First-principles data

EuCN2 [Pnma] by GGA-PBEsol -> non-f band gap (PBEsol, valence from the Hubbard-I limit) 3.4 eV